Compound; Theory; Shortest distance to an C atom at the transition state of the lowest-barrier hop [Å]; Height above the topmost atom of the clean surface at the saddle point of the lowest-barrier hop [Å]; Bader charge at the saddle point of the lowest-barrier hop [e]; Absolute value of the Hirshfeld-projected spin moment on the adatom, easiest-hop TS [μB]
single Mg adatom on clean TiC(100); r2SCAN+rVV10; 2.52; 2.14; 0.88; 0.66